1. α-cristobalite SiO2(101) with 4.9 single silanols per nm², reaction O-SiMe3* + Sn(NMe2)4 → O-Sn(NMe2)3* + SiMe3(NMe2) (inhibitor's displacement; following O-H* + SiMe3(NMe2) → O-SiMe3* + HNMe2; the grafted Si is bonded to one O of the surface), 1.63 nm² cell: HSE06-D3(BJ)//r²SCAN+rVV10 (remark: not checked against measurements; includes a rearrangement after desorption) energy required to desorb the gaseous product -0.34 eV